DFT results

Compound & Functional & Remark & Result \\
\hline
Se$_{0.71}$As$_{0.16}$Ge$_{0.13}$ glass & r2SCAN+rVV10 & a learned potential made the glass & material density 4.280 g/cc; Young's modulus 13.9 GPa; ⟨CN⟩ 2.42; average distance between bonded atoms 2.394 Å; ΔE$_{f}$ -0.0879 eV atom⁻¹ \\
amorphous Ge27Se39Te24S10 & r2SCAN with HSE06's shift & a learned potential made the glass & index of refraction at 1550 nm 2.842 \\
amorphous Ge20Sb19Te61 & a learned potential & - & mass density ρ$_{m}$ 5.736 g/cc; number density 29.91 atoms/nm³; ⟨r⟩ 3.018 \\
Hf$_{0.52}$Y$_{0.33}$Sc$_{0.15}$O$_{1.76}$ glass & r2SCAN+rVV10 & a learned potential made the glass & material density 7.364 g/cc; Young's modulus 135 GPa; mean coordination of the cations 6.35; average distance between bonded atoms 2.173 Å; ΔE$_{f}$ -3.80 eV atom⁻¹ \\
calcium silicon oxynitride glass (Ca$_{0.5}$Si$_{0.5}$O$_{0.644}$N$_{0.571}$) & r2SCAN meta-GGA & a learned potential made the glass & ε$_{s}$ 10.6 \\
amorphous In59Hf24Si17 oxide & r2SCAN meta-GGA & a learned potential made the glass & ε$_{s}$ 14.1 \\
Hf$_{0.65}$Ba$_{0.35}$O$_{1.65}$ glass & r2SCAN meta-GGA & a learned potential made the glass & ε$_{s}$ 17.7 \\
non-crystalline Fe$_{0.57}$B$_{0.25}$Nb$_{0.18}$ & r2SCAN meta-GGA & a learned potential made the glass & material density 7.505 g/cc; ⟨CN⟩ 12.0; average distance between bonded atoms 2.523 Å; ΔE$_{f}$ -0.0315 eV atom⁻¹ \\
amorphous Hf85Zr15 oxide & r2SCAN meta-GGA & a learned potential made the glass & ε$_{s}$ 19.6 \\
Te$_{0.429}$Ge$_{0.35}$Se$_{0.221}$ glass & r2SCAN+D3 & a learned potential made the glass & formation energy E$_{f}$ -0.0275 eV atom⁻¹ \\
Ti$_{0.66}$Hf$_{0.19}$Nb$_{0.15}$O$_{2.08}$ glass & r2SCAN with HSE06's shift & a learned potential made the glass & calculated Tauc bandgap E$_{g}$ 4.05 eV; index of refraction at 633 nm 2.363 \\
ZnInGaO$_{x}$ glass (Zn:In:Ga = 66:18:16) & r2SCAN+rVV10 & a learned potential made the glass & material density 5.820 g/cc; Young's modulus 92.1 GPa; mean coordination of the cations 4.42; average distance between bonded atoms 2.002 Å; ΔE$_{f}$ -1.67 eV atom⁻¹ \\
silicon tantalum scandium oxynitride glass (Si$_{0.58}$Ta$_{0.31}$Sc$_{0.11}$O$_{1.278}$N$_{0.548}$) & r2SCAN meta-GGA & a learned potential made the glass & formation energy E$_{f}$ -2.35 eV atom⁻¹ \\
S$_{0.47}$Sb$_{0.4}$Se$_{0.13}$ glass & r2SCAN meta-GGA & a learned potential made the glass & ε$_{s}$ 20.3 \\
Ti$_{0.5}$Si$_{0.34}$Al$_{0.16}$O$_{1.92}$ glass & r2SCAN meta-GGA & a learned potential made the glass & ε$_{s}$ 12.1 \\
ZnSnO$_{x}$ glass (Zn:Sn = 61:39) & r2SCAN+rVV10 & a learned potential made the glass & material density 6.142 g/cc; Young's modulus 111 GPa; mean coordination of the cations 4.91; average distance between bonded atoms 2.027 Å; ΔE$_{f}$ -1.67 eV atom⁻¹ \\
Nb$_{0.5}$Zr$_{0.5}$O$_{2.25}$ glass & r2SCAN with HSE06's shift & a learned potential made the glass & calculated Tauc bandgap E$_{g}$ 4.34 eV; index of refraction at 633 nm 2.200 \\
Hf$_{0.77}$Al$_{0.15}$Zr$_{0.08}$O$_{x}$ glass & r2SCAN+rVV10 & a learned potential made the glass & material density 8.510 g/cc; Young's modulus 143 GPa; mean coordination of the cations 6.19; average distance between bonded atoms 2.070 Å; ΔE$_{f}$ -3.65 eV atom⁻¹ \\
Se$_{0.76}$Ge$_{0.12}$Sb$_{0.12}$ glass & r2SCAN meta-GGA & a learned potential made the glass & ε$_{s}$ 12.0 \\
Nb$_{0.72}$Ba$_{0.28}$O$_{2.08}$ glass & r2SCAN+rVV10 & a learned potential made the glass & material density 4.693 g/cc; Young's modulus 53.0 GPa; mean coordination of the cations 6.18; average distance between bonded atoms 2.269 Å; ΔE$_{f}$ -3.02 eV atom⁻¹ \\
amorphous Hf88Zr12 oxide & r2SCAN+rVV10 & a learned potential made the glass & material density 9.065 g/cc; Young's modulus 151 GPa; mean coordination of the cations 6.45; average distance between bonded atoms 2.112 Å; ΔE$_{f}$ -3.72 eV atom⁻¹ \\
Ti$_{0.49}$Te$_{0.51}$O$_{x}$ glass & r2SCAN with HSE06's shift & a learned potential made the glass & calculated Tauc bandgap E$_{g}$ 3.75 eV; index of refraction at 633 nm 2.258 \\
amorphous Sb31As18S41Te10 & r2SCAN+rVV10 & a learned potential made the glass & material density 4.425 g/cc; Young's modulus 19.3 GPa; ⟨CN⟩ 2.54; average distance between bonded atoms 2.542 Å; ΔE$_{f}$ -0.0918 eV atom⁻¹ \\
amorphous Si87Ba13 oxynitride with 55% N & r2SCAN meta-GGA & a learned potential made the glass & ε$_{s}$ 8.40 \\